* CoFe₇ (Fmmm), Au_{Co}, 1 out of 4: GGA-PBEsol (remark: doubtful) density of states N(E) averaged over approximately E_F ± 0.4 eV 1.435 states/eV per atom, DOS spin polarization near E_F 3.81 %, net μ_spin per cell 15.51 Bohr magnetons, largest on-site spin moment 1.618 Bohr magnetons